First-principles data

Bi₃SbSeSTe₄, atomically thin sheet by PBE (remark: doubtful: it includes the strain energy of another functional's geometry) => mixing enthalpy ΔH_mix with respect to Bi₃SbSe₂Te₄ and Bi₃SbS₂Te₄ in the same 2D structure 3.391 meV per atom